ScHfP2 [I41/amd] by r2SCAN => lattice constant a 5.251 Å, lattice constant c 10.55 Å, density 6.516 g/cm³, mean distance to the nearest neighbour 2.626 Å, shortest distance between two atoms 2.626 Å